| formula | space group | theory | result |
|---|---|---|---|
| HgRh$_2$S$_4$ | No. 227 | r2SCAN + SOC | valence-band spin splitting Δ$_v$ 0.00 meV; spin-splitting parameter α of the valence band 0.00 eV Å; energy separation of the spin-split conduction bands 0.00 meV; conduction-band spin-splitting constant α 0.00 eV Å |
| Ti$_3$Fe$_2$Zn$_3$ | No. 189 | DFT-r2SCAN | enthalpy of formation -0.1 eV per atom |
| Mg$_8$RhGa$_2$ | No. 12 | DFT-r2SCAN | C46 -3.3 GPa |
| KLi2AsS4 | I-42m | DFT-HSE06 | calculated minimum direct energy gap 2.96 eV; calculated E$_g$ (with SOC) 2.95 eV |
| NaCdGe | No. 44 | DFT-r2SCAN | unscreened plasma frequency 3.23 eV; RMS Fermi velocity 5.73 ×10⁵ m/s; resistivity–mean free path product (ρλ) 28.8 ×10⁻¹⁶ Ω m²; ω$_p$,min 2.93 eV; ω$_p$,max 3.58 eV; resistivity scaling figure of merit ρλ for the best axis 21.4 ×10⁻¹⁶ Ω m² |
| Ba2InSbP | P21/m | r2SCAN+rVV10 | d$_{NN}$(In–P) 2.48 Å; d$_{NN}$(In–Sb) 2.85 Å; d$_{NN}$(Ba–P) 3.05 Å |
| Sc$_3$Ir$_2$Pd | No. 123 | DFT-r2SCAN | reflectivity (450 nm) 34 %; reflectivity (550 nm) 48 %; reflectivity (633 nm) 60 %; reflectivity (650 nm) 62 % |
| K$_2$CuVCl$_6$ | No. 5 | r2SCAN+U+rVV10 shifted to the HSE06 gap | refractive index (589 nm, 3° from c) 2.07; n (E ∥ b, λ = 589 nm) 2.10; 589 nm index of refraction with vibration direction approximately normal to (100) 3.52 |
| perovskite rubidium calcium hydride | - | DFT-r2SCAN | energy spacing of the two uppermost valence bands 0.00 eV |
| manganese(II) fluorosulfate (MnS$_2$O$_6$F$_2$) | No. 147 | r2SCAN+U+rVV10 | bulk-to-shear modulus ratio 1.48; longitudinal sound velocity 3.71 km/s; shear sound velocity 2.21 km/s; v$_m$ 2.45 km/s; Debye temperature θ$_D$ 304 K; κ$_L$,min 0.79 W/m-K |
| Ag$_2$Zn$_5$Ga$_4$ | No. 12 | DFT-r2SCAN | CIE L* 91; CIE a* 1; yellowness (b*) -1; C*$_{ab}$ 1 |
| ZrNb$_3$Ga$_2$C$_2$ | No. 156 | DFT-r2SCAN | interband contribution to ε$_2$ at 3 eV 17; interband contribution to ε$_2$ at 5 eV 11 |
| Gd$_2$HfN$_3$ | No. 164 | DFT-r2SCAN | ρλ product along the least favorable axis 30.6 ×10⁻¹⁶ Ω m² |
| LiIn$_2$Br$_3$ | No. 62 | r2SCAN+rVV10 | enthalpy of formation -1.0 eV per atom |
| C$_{18}$H$_{26}$CuN$_4$O$_8$S$_2$ | No. 2 | r2SCAN+rVV10 shifted to the HSE06 gap | direct optical absorption onset E$_{onset}$ at 1 μm⁻¹ 3.32 eV; calculated optical absorption onset relative to E$_g$ 0.29 eV; direct optical absorption onset E$_{onset}$ at 10 μm⁻¹ 3.58 eV; optical absorption coefficient for vertical transitions at a wavelength of 589 nm 0.00 per μm; maximum theoretical PV efficiency for a 0.5-micrometer-thick absorber (direct absorption only) 1.3 % |
| P$_2$Te$_4$O$_{13}$ | No. 14 | r2SCAN+rVV10 | bulk-to-shear modulus ratio 1.72; longitudinal sound velocity 4.24 km/s; shear sound velocity 2.42 km/s; v$_m$ 2.69 km/s; Debye temperature θ$_D$ 335 K; κ$_L$,min 0.88 W/m-K |